First-principles data

Q: What does r2SCAN give for rock-salt yttrium monosulphide (remark: without LO-TO splitting)?
A: The highest phonon wavenumber at q = 0 (without LO–TO splitting) is 291 cm-1.

Task: estimate the SevenNet-l3i5 (machine-learned potential) result for Na$_{2}$Ga$_{2}$GeSn (space group P$\bar{6}$m2, hexagonal) (remark: without LO-TO splitting).
Answer: highest phonon wavenumber at q = 0 (without LO–TO splitting) 187 cm-1

Q: What does PET-OMat-S (machine-learned potential) give for TiBiO$_{3}$ (space group Pm$\bar{3}$m, cubic) (remark: without LO-TO splitting)?
A: The highest phonon wavenumber at q = 0 (without LO–TO splitting) is 486 cm-1.

Task: estimate the PET-OMAD-S (machine-learned potential) result for ordered Hf$_{0.75}$Zr$_{0.25}$P (space group P3m1, trigonal) (remark: without LO-TO splitting).
Answer: highest phonon wavenumber at q = 0 (without LO–TO splitting) 388 cm-1

Q: What does HSE06+D3(BJ) give for C$_{5}$H$_{12}$N$_{2}$S (space group P2$_{1}$/c, monoclinic) (at 0.5 GPa) (remark: doubtful: the cell isn't fully relaxed; without LO-TO splitting)?
A: The highest phonon wavenumber at q = 0 (without LO–TO splitting) is 3412 cm-1.

Task: estimate the SevenNet-0 (machine-learned potential) result for Ac2SH4 (space group R-3m) (remark: without LO-TO splitting).
Answer: highest phonon wavenumber at q = 0 (without LO–TO splitting) 988 cm-1

Q: What does SevenNet-l3i5 (machine-learned potential) give for SrNiSi$_{2}$ (space group Cmcm, orthorhombic) (remark: without LO-TO splitting)?
A: The highest phonon wavenumber at q = 0 (without LO–TO splitting) is 364 cm-1.

Q: What does PBEsol give for V$_{11}$Mo (space group Immm, orthorhombic) (remark: without LO-TO splitting)?
A: The highest phonon wavenumber at q = 0 (without LO–TO splitting) is 282 cm-1.